Simulation summary

| Crystal | Theory | Highest spin moment of any atom [μ_B] |
|---|---|---|
| thortveitite-type cobalt pyrophosphate | r2SCAN+rVV10 | 2.688 |